compound & space group & method & result \\
\hline
Zn2NI & Pnma & r²SCAN & distance to the next valence band 0.00 eV \\
HfNb2Ru5B2 & Cmmm & r²SCAN & field gradient Vzz (Hf) -4.86 ×10²¹ V/m²; field gradient's asymmetry (Hf) 0.05; quadrupole coupling size (Hf) 396 MHz; highest NQR line (Hf) 84.8 MHz \\
CsAgCu2I4 & I222 & HSE06 & calculated least direct gap 3.90 eV; calculated band gap with spin-orbit coupling 3.56 eV; calculated least direct gap with spin-orbit coupling 3.74 eV \\
KIn2NpI6 & R3 & r2SCAN+rVV10 shifted to the HSE06 gap & refractive index at long wavelengths 2.04; electronic permittivity 4.15; refractive index at 589 nm 2.13; birefringence at long wavelengths 0.018; birefringence at 589 nm 0.020; Abbe number 16 \\
Ni2ZnP2 & C2/m & r²SCAN & colour CIELAB (L*) 75; colour CIELAB (a*) 0.00; colour CIELAB (b*) 2; colour CIELAB (C*) 2 \\
MgFeAl6Si2O12(BO3)2 & Pmc2_1 & r2SCAN+U & nearest neighbours (B–O) 1.34 Å; nearest neighbours (Si–O) 1.61 Å; nearest neighbours (Al–O) 1.80 Å; nearest neighbours (Mg–O) 1.94 Å; nearest neighbours (Fe–O) 2.01 Å \\
Ba2CmTiO6 & Fm-3m & HSE06 & calculated band gap 0.59 eV \\
LiCr(PO4)F & P-1 & r2SCAN+U & volume 10.6 Å³/atom \\
NaB3O5 & Pna2_1 & r²SCAN & electrons per atom (filled shells, B 2p) 1.1; band centre from the valence band top (filled shells, B 2p) -4.81 eV; electrons per atom (filled shells, O 2p) 4.9; band centre from the valence band top (filled shells, O 2p) -2.83 eV \\
In2SnSiP4 & Fmm2 & r²SCAN & field gradient Vzz (Si) 0.81 ×10²¹ V/m²; field gradient's asymmetry (Si) 0.97 \\
Y8Rh5C12 & C2/m & r²SCAN & bulk modulus 116 GPa \\
BaCr10S16 & P-1 & HSE06 & calculated band gap 2.04 eV \\
C16H20MnN6O8 & P-1 & r2SCAN+rVV10 & magnetisation 0.13 T \\
Cs2CaH4 & I4/mmm & r²SCAN & elastic constant (C11) 36.6 GPa; elastic constant (C12) 8.9 GPa; elastic constant (C13) 6.7 GPa; elastic constant (C33) 31.2 GPa; elastic constant (C44) 6.6 GPa; elastic constant (C66) 16.3 GPa \\
KLaSiS4 & P2_1 & r2SCAN+rVV10 & mean Bader charge (K) 0.85 e; mean Bader charge (La) 1.95 e; mean Bader charge (Si) 2.71 e; mean Bader charge (S) -1.38 e \\
Cr3N2 & I4/mmm & r²SCAN & permittivity at 633 nm (ε1) 8.9; permittivity at 633 nm (ε2) 18 \\
U2PtAl3 & P6_3/mmc & r²SCAN & sizes of spin moments (with spin-orbit coupling, U) 1.37 μB; net spin moment (with spin-orbit coupling) 3.52 μB per formula unit \\
ZnVO3 & Cmcm & r2SCAN+U & shear modulus 29.9 GPa; Young's modulus 83.4 GPa; Poisson ratio 0.40; density 3.92 g/cm³; hydrostatic bulk modulus 133 GPa; universal anisotropy index 3.6 \\
LaPt4Ag & F-43m & r²SCAN & states at Fermi level with spin-orbit coupling 0.87 per eV per atom \\
Ra4TeSe3 & Pmmm & r2SCAN+rVV10 & electrons per atom (filled shells, Te 5s) 1.9; band centre from the valence band top (filled shells, Te 5s) -9.13 eV; electrons per atom (filled shells, Te 5p) 5.5; band centre from the valence band top (filled shells, Te 5p) -0.70 eV; electrons per atom (filled shells, Se 4p) 5.5; band centre from the valence band top (filled shells, Se 4p) -0.82 eV \\
Sc2ZnIn & P4/mmm & r²SCAN & width of hyperbolic range 0.00 eV; mean interband ε2 from 800 to 2500 nm 19 \\
ZrAgSi & P-6m2 & r²SCAN & resistivity times mean free path along worst axis 33.6 ×10⁻¹⁶ Ω m² \\
Sr3Au8Al3 & C2/m & r²SCAN & mean Bader basin volume (Sr) 18.0 Å³; mean Bader basin volume (Au) 28.1 Å³; mean Bader basin volume (Al) 8.4 Å³ \\
FeRh2Ir8 & C2/m & r²SCAN & log moment slope with log volume 1.00; hydrostatic bulk modulus 333 GPa \\